Simulation summary

Calculations on Cs2LuF5 (space group #44) with r2SCAN yield a magnetic moment of 0.00 μB per atom.

Calculations on Rb2AlH5 (space group P4/mmm) with r2SCAN yield a magnetic moment of 0.00 μB per atom.

Calculations on SbCl5 (antimony pentachloride) (space group #194) with r²SCAN+D4 yield a magnetic moment of 0.00 μB per atom.

With r2SCAN, we obtain for LiCu4In (space group #216) a magnetic moment of 0.00 μB per atom.